Computed values

[HSE06] Ga₂Y₆O in Fm-3m: electronic density of states near the Fermi level (within about 0.4 eV) = 0.737 states/eV per atom